Computed values

1. EuFe2Br8 (C2/m, No. 12): HSE theoretical band gap 1.25 eV
2. TiV2Au (Ama2, No. 40): r²SCAN resistivity–mean free path product along the worst axis 21.7 ×10⁻¹⁶ Ω m²
3. AgGa8Al6 (P-3, No. 147): r²SCAN CIELAB lightness L* 92, a* coordinate in CIELAB color space 0.00, CIELAB yellow-blue coordinate b* 0.00, C* (CIELAB color) 0.00
4. Ba3Ti2VO9 (C2/m): r2SCAN+U Curie–Weiss θ -39 K